We ran r²SCAN+SOC on a neutral iridium self-interstitial in Ir2Zr2La in I4/mmm (25-atom host supercell) and found that its density of electronic states g(E) within roughly 0.4 eV on either side of the Fermi level is 0.658 states/eV per atom.
When a neutral vacancy on the gallium sublattice in GaPdLaN in P4/nmm (32-atom host supercell) is calculated with SCAN+rVV10, the density of electronic states g(E) within roughly 0.4 eV on either side of the Fermi level is 0.297 states/eV per atom.
When Mo substituting for Pt in orthorhombic PtSi in Pnma (1 in 16) is calculated with r²SCAN, the density of electronic states g(E) within roughly 0.4 eV on either side of the Fermi level is 0.236 states/eV per atom.
We ran r²SCAN on Ta substituting for Nb in Nb3Sb in Pm-3n (1 in 24) and found that its density of electronic states g(E) within roughly 0.4 eV on either side of the Fermi level is 0.657 states/eV per atom.
We ran rev-vdW-DF2 on a neutral vacancy on the tin sublattice (site 4 of 6) in Sn3Ge3Si in Cm (42-atom host supercell) (remark: doubtful) and found that its density of electronic states g(E) within roughly 0.4 eV on either side of the Fermi level is 0.202 states/eV per atom.
When a neutral vacancy on the tungsten sublattice in Mo5WN6 in R32 (48-atom host supercell) is calculated with HISS, the density of electronic states g(E) within roughly 0.4 eV on either side of the Fermi level is 0.391 states/eV per atom.
We ran BEEF-vdW on CoSn2 in I4/mcm and found that its density of electronic states g(E) within roughly 0.4 eV on either side of the Fermi level is 0.638 states/eV per atom.
We ran BEEF-vdW on C substituting for O (site 1 of 2) in KSrNb2O6 in Cmmm (1 in 18) and found that its density of electronic states g(E) within roughly 0.4 eV on either side of the Fermi level is 0.136 states/eV per atom.
When zinc incorporated on the gold sublattice (6-fold site) in Au5La in P6/mmm (3.33% Zn substitution) is calculated with r²SCAN+D4, the density of electronic states g(E) within roughly 0.4 eV on either side of the Fermi level is 0.524 states/eV per atom.
When beta-zirconium monosilicide is calculated with mBEEF, the density of electronic states g(E) within roughly 0.4 eV on either side of the Fermi level is 0.323 states/eV per atom.
When Sr2Au4Zn3Ga in P-4m2 is calculated with vdW-DF3-opt2, the density of electronic states g(E) within roughly 0.4 eV on either side of the Fermi level is 0.424 states/eV per atom.
We ran r²SCAN on rhenium incorporated on the platinum sublattice in A15 PtCr3 (25% Re substitution) and found that its density of electronic states g(E) within roughly 0.4 eV on either side of the Fermi level is 1.195 states/eV per atom.
We ran HSE on a neutral vacancy on the vanadium sublattice (next to 2 Ti) in Sn2V5Ti in P-4m2 (32-atom host supercell) and found that its density of electronic states g(E) within roughly 0.4 eV on either side of the Fermi level is 0.784 states/eV per atom.
When a neutral Zr-on-Al antisite in ScZrTiAl in P4/nmm (32-atom cell) is calculated with OFR2, the density of electronic states g(E) within roughly 0.4 eV on either side of the Fermi level is 1.114 states/eV per atom.
When bromine incorporated on the tellurium sublattice in NaCl-type gallium(II) telluride (1 in every 27 substituted) is calculated with LDA (remark: doubtful), the density of electronic states g(E) within roughly 0.4 eV on either side of the Fermi level is 0.471 states/eV per atom.
We ran r²SCAN on N substituting for O in cubic perovskite BaNbO3 in Pm-3m (1 in 24) and found that its density of electronic states g(E) within roughly 0.4 eV on either side of the Fermi level is 0.263 states/eV per atom.
When a neutral vacancy on the chromium sublattice in AlCr4Te8 in F-43m (26-atom host supercell) is calculated with GGA-PBEsol, the density of electronic states g(E) within roughly 0.4 eV on either side of the Fermi level is 0.419 states/eV per atom, the spin polarization near E_F is 37.83 %, the net spin magnetization integrated over the cell is 16.88 Bohr magnetons and the largest atomic spin magnetic moment is 2.869 Bohr magnetons.
When P substituting for Ge (next to 4 Si) in Sn2Si5C4Ge3 in Cm (16.7% P) is calculated with optB88-vdW, the density of electronic states g(E) within roughly 0.4 eV on either side of the Fermi level is 0.181 states/eV per atom.
When a neutral nickel self-interstitial in NiPt3La4 in Pmm2 (32-atom host supercell) is calculated with r²SCAN+rVV10, the density of electronic states g(E) within roughly 0.4 eV on either side of the Fermi level is 0.698 states/eV per atom.
We ran GGA-PBEsol on a neutral vacancy on the iridium sublattice in Ir2MoTa in P4/mmm (32-atom host supercell) and found that its density of electronic states g(E) within roughly 0.4 eV on either side of the Fermi level is 0.785 states/eV per atom.
We ran SG4 on Zn4Ag in C2/m and found that its density of electronic states g(E) within roughly 0.4 eV on either side of the Fermi level is 0.283 states/eV per atom.
We ran r²SCAN on a neutral vacancy on the palladium sublattice (next to 11 Au and 1 Pd) in Au13Pd3 in Amm2 (32-atom host supercell) and found that its density of electronic states g(E) within roughly 0.4 eV on either side of the Fermi level is 0.291 states/eV per atom.
We ran OFR2 on BiCu6O8 in Fm-3m and found that its density of electronic states g(E) within roughly 0.4 eV on either side of the Fermi level is 0.563 states/eV per atom.
We ran r²SCAN on a neutral vacancy on the tantalum sublattice (site 1 of 2) in MoTa2Se4Te2 in P3m1 (36-atom host supercell) (remark: doubtful: the cells may differ in a second way, such as a distortion that only some of them made, so their differences needn't come from the stated change) and found that its density of electronic states g(E) within roughly 0.4 eV on either side of the Fermi level is 0.514 states/eV per atom.
When a neutral N vacancy in Sr2N2Cl in C2/c (30-atom cell) is calculated with GGA-PBEsol, the density of electronic states g(E) within roughly 0.4 eV on either side of the Fermi level is 0.372 states/eV per atom.
We ran r²SCAN on platinum incorporated on the copper sublattice (next to 10 Cu and 2 Rh) in Cu8Rh in I4/mmm (1 in every 24 substituted) and found that its density of electronic states g(E) within roughly 0.4 eV on either side of the Fermi level is 0.482 states/eV per atom.
When a neutral oxygen self-interstitial in MoW4O12 in I4/mmm (34-atom host supercell) is calculated with r²SCAN, the density of electronic states g(E) within roughly 0.4 eV on either side of the Fermi level is 0.308 states/eV per atom, the spin polarization near E_F is -12.18 % and the largest atomic spin magnetic moment is 1.166 Bohr magnetons.
When Pb5Sn3Ru in Amm2 is calculated with HISS, the density of electronic states g(E) within roughly 0.4 eV on either side of the Fermi level is 0.444 states/eV per atom.
We ran r²SCAN+SOC on zirconium incorporated on the titanium sublattice in B19 PdTi (1 in every 16 substituted) and found that its density of electronic states g(E) within roughly 0.4 eV on either side of the Fermi level is 1.054 states/eV per atom.
When the neutral nitrogen interstitial in Rh5Ba2Ge4 in Fmmm (33-atom host supercell) is calculated with GGA-PBEsol, the density of electronic states g(E) within roughly 0.4 eV on either side of the Fermi level is 0.381 states/eV per atom.
When a neutral gallium antisite on the yttrium site (next to 3 Ga and 4 Pt) in Ga3PtY4 in P1 (32-atom host supercell) is calculated with r²SCAN+SOC, the density of electronic states g(E) within roughly 0.4 eV on either side of the Fermi level is 0.651 states/eV per atom.
We ran HSE on InZn2Au2 in I4/mmm and found that its density of electronic states g(E) within roughly 0.4 eV on either side of the Fermi level is 0.278 states/eV per atom.